crystal, symmetry, case, functional, remark, average electron effective mass [m_e]
C₅H₄N₂O₂, P2₁/m, external pressure of 3 GPa, r2SCAN+rVV10, doubtful, 2.94